Calculated properties

GAM run on MgCaSe2 (magnesium calcium selenide) (R3m, rhombohedral) finished: second-order elastic constant C13 = 23.84 GPa, second-order elastic constant C33 = 63.94 GPa, second-order elastic constant C44 = 4.20 GPa, Poisson's ratio νH in the Hill approximation = 0.390